{"compound": "gaseous GeMe3(SiCl3)⁺", "system": "doublet, cation of: trimethyl(trichlorosilyl)germane", "method": "ωB97X-D3(BJ)", "ZPVE [eV]": 3.173}